binary-encounter-Bethe (BEB) theory on G0W0 levels//ωB97X-D3(BJ) predicts that gaseous Nb(OH)3 (name: trihydroxoniobium) (remark: not checked against measurements; a ground state's spin is unsure) has an electron collisional ionisation rate coefficient in a Maxwellian plasma with kT_e = 2 eV of 1.8e-15 m³/s, an electron collisional ionisation rate coefficient in a Maxwellian plasma with kT_e = 3 eV of 7.2e-15 m³/s, an electron collisional ionisation rate coefficient in a Maxwellian plasma with kT_e = 5 eV of 2.8e-14 m³/s and an electron collisional ionisation rate coefficient in a Maxwellian plasma with kT_e = 10 eV of 1.1e-13 m³/s.

RPBE-D3//r2SCAN+rVV10 gives ZrCp(NMe2)3 adsorbed on Ge(100)-(2×1), with one H on each dimer atom (coverage 0.78 per nm², reacted: ZrC11H24N3 (with H from the surface, on Ge)) (remark: not checked against measurements; other products may be lower) a ΔE_ads, reactive, from the gas phase (exothermic < 0) of -0.97 eV.

rev-vdW-DF2 predicts that SiH2Cl adsorbed on Si-terminated tetragonal WSi2(112) precovered with 6.4 Br per nm² (1.24 nm² cell) (remark: the surface itself rearranges; the layer rearranges into a higher form than its reference, and a lower one may exist; the layer has a lower arrangement that the search missed) has a Bader charge on the adsorbate (net) of 0.04 e, an adsorption-induced work function change of -0.16 eV and a highest unscaled harmonic adsorbate frequency ω_max of 2176 cm^-1.

PBEsol on r2SCAN+rVV10 geometries predicts that perovskite SrHfO₃ with 1 La and 1 Na both substituting for Sr per 8 formula units (Pm-symmetry configuration, lowest in energy of those found, stress σ = 0, pseudocubic directions with c ≥ b ≥ a) (remark: this method missed its lab check) has an optical dielectric constant along the a axis of 4.45, an ion-clamped dielectric constant along b of 4.46 and a high-frequency relative permittivity parallel to the c axis of 4.48.

HSE06-D3(BJ)//r2SCAN+rVV10 predicts that the etch step (*O)3Si(OSi(CH3)3) + HF(g) + NH3(g) → (*O)2SiF(OSi(CH3)3) + *OH + NH3(g) (HF breaking the Si-O back bond, with NH3 as the proton's relay) on amorphous SiO2 with 2.1 OSiMe3 and 2.1 OH per nm² (at the Si that starts bonded to O at 1.59, O at 1.61, O at 1.65 and O at 1.65 Å, whose 1.61 Å bond breaks, 1.45 nm² cell) (remark: not checked against measurements; one patch of a glass that a learned potential made; one site of one small amorphous model) has an energy of co-adsorption of both molecules prior to reaction (exothermic negative) of -1.41 eV, a reaction energy ΔE_r (free reactants → free products) of -0.07 eV, a ΔE_rxn (separated reactants → separated products, best site found) of -1.40 eV and an energy of the adsorbed products relative to the separated reactants of -0.72 eV.

PBEsol on HSE06 geometries gives the Mn-S pair (Mn_Ga–S_N) in wurtzite GaN in P6₃mc, hexagonal (charge 0, spin 5/2, about Cs symmetry, nucleus: N with 3 Ga at 1.91 Å and 1 Mn at 2.03 Å, 2.03 Å from the atom with the most spin) an isotropic part of the nitrogen-14 hyperfine tensor of 0.39 MHz, a ¹⁴N dipolar HFCC A_dip (A∥ = A_iso + 2A_dip) of 0.31 MHz, a ¹⁴N quadrupole coupling constant e²qQ/h of -1.51 MHz and a Voronoi atomic spin population ρ of 0.102 electrons.

HSE predicts that La on Zr's site next to interstitial H in ZrSiO4 in I41/amd (charge +2, spin 1, about C1 symmetry, nucleus: O with 1 Si at 1.66 Å and 2 Zr at 2.23 to 2.31 Å, 7.93 Å from the atom with the most spin) (remark: the defect's images may have set the spin's place) has a ¹⁷O isotropic hyperfine coupling constant of -29.9 MHz, an anisotropic ¹⁷O hyperfine coupling constant b (A∥ = a + 2b) of -33.3 MHz, a ¹⁷O quadrupole coupling constant of -5.05 MHz, a quadrupole asymmetry parameter of 0.89, a Voronoi atomic spin population ρ of 0.402 electrons and a s-projected spin magnetization within the atom's PAW sphere of 0.010 electrons.

PBEsol on r2SCAN geometries predicts that interstitially incorporated Co in amorphous Nb₂O₅ (charge state q = +3, electron chemical potential at midgap, average over the cells' most stable sites) (remark: not checked against measurements; a learned potential made the glass; the glass settled further in some cells; this method may prefer other sites) has an incorporation energy with respect to bulk Co of -0.64 eV and a solution energy relative to a free Co atom of -6.46 eV.

r2SCAN+rVV10 gives the reaction Ga(C2H5)3(g) → Ga(C2H5)2* + C2H5* (dissociative adsorption) at neighbouring atoms of two dimers in one row (bare Si and bare Si) on otherwise H-covered Si(001)-2×1 (2.36 nm² cell) a ZPE(adsorbed state before reaction) − ZPE(separated reactants) of -0.02 eV and a zero-point energy correction to the reaction energy from the separated reactants to the product of 0.03 eV.

rev-vdW-DF2 predicts that the band of the Co-C stretch of CH bonded to two C and Co (one mode per cell) at the reacting site after the step CoCp(CO)2 → Co(C5H5)(CO)* + CO* on bare molybdenum (110) substrate (simulation cell of 1.1 nm²) (remark: not checked against measurements; the product may have lower forms) has a per-cell infrared absorption intensity for light polarized normal to the surface of 0.1 km/mol.

LAK on r2SCAN geometries gives a Ga atom (bonded to 5 O; to 4 O without the defect; 2.94 Å from the defect) at an O vacancy (charge +2; the missing O was bonded to 3 Ga; nearest metals Ga at 2.4 Å, Ga at 2.8 Å, Ga at 2.9 Å, Ga at 3.2 Å and Ga at 3.3 Å) in a-InGaZnO (In:Ga:Zn = 1:4:1) (remark: such values missed their lab check; a learned potential made the glass; includes a lasting rearrangement of the glass) a ⁷¹Ga quadrupole coupling constant (C_Q) of -32.3 MHz.

r2SCAN+rVV10 predicts that wurtzite AlN with Hf on 6.25% of the cation sites and compensating vacancies on 2.08% of the cation sites ((0001) film at +3% biaxial strain, one quasi-random Al44Hf3N48 cell, uniform polarization reversal through the layered hexagonal structure) (remark: not checked against measurements) has a ferroelectric switching barrier of 163.1 meV per formula unit, an energy offset of the reversed-polarization state from the starting state, without dopant migration of 1.3 meV per formula unit and a P_s = ΔP/2 along the c axis of 113.2 μC/cm².

r2SCAN molecular dynamics predicts that the recoil ejection of C from the surface of 4H-SiC(0001), with one H on each top Si atom (kick 25° from the outward normal at a random open azimuth to the C atom, which has 4 C-Si bonds to the surface and lies 2.10 Å below the highest atom, 0.98 nm² cell at 0 K, one trajectory after a recoil of 19.69 eV) has a restoring force on C at 35.49 fs of 1.86 eV/Å, a restoring force on C at 47.46 fs of 0.68 eV/Å, a restoring force on C at 60.97 fs of 0.56 eV/Å and a restoring force on C at 77.66 fs of 0.07 eV/Å.

PBEsol ΔSCF on r2SCAN+rVV10 geometries gives a Si atom (in Cl3Si; bonded to 3 Cl, and to Pt of the surface) of reacted SiHCl3 (split into Cl3Si (on Pt) and H (on Pt)) on bare Pt(111) slab (θ = 0.94 nm⁻²) (remark: not checked against measurements; other products may be lower) a vacuum-referenced Si 2p3/2 BE shift (WF of the adsorbate-free surface added) from Si coordinated to H and 3 Cl in SiHCl₃ vapor of -2.19 eV.

r2SCAN+rVV10//rev-vdW-DF2 gives the elementary step Ir(CH₂CHCH₂)₂* + * → Ir(CH₂CHCH₂)* + CH₂CHCH₂* on Ir(100) (remark: the same calculation in rev-vdW-DF2 missed its lab check; close to its periodic image, so may depend on the cell's size; an earlier saddle may be higher) a forward activation barrier from the adsorbed reactant of 0.22 eV.

DD-PBE0 on HSE06 geometries gives Ni on Zr's site in monoclinic ZrO2 in P21/c (charge +1, spin 1/2, about C1 symmetry, nucleus: O with 3 Zr at 2.05 to 2.19 Å, 2.83 Å from the atom with the most spin) (remark: a lower, rearranged state exists) a ¹⁷O isotropic hyperfine coupling constant of -5.53 MHz, an anisotropic ¹⁷O hyperfine coupling constant b (A∥ = a + 2b) of -5.39 MHz, a ¹⁷O quadrupole coupling constant of 0.99 MHz and a Voronoi atomic spin population ρ of 0.029 electrons.